LAK on r²SCAN geometries gives a Ga atom (bonded to 4 O; 2.40 Å from the defect) at interstitial H (charge -1; as a hydroxyl; nearest metals Ga at 2.4 Å, Zn at 2.6 Å, Ga at 2.6 Å, In at 2.7 Å and In at 2.9 Å) in a-InGaZnO$_{4}$ (cooling rate 3 K/ps) (remark: such values missed their lab check; a learned potential made the glass; metals trap two of the electrons, and in HSE06 such forms are almost never as stable as charge +1; includes a lasting rearrangement of the glass) a C_Q(⁷¹Ga) of -10.6 MHz.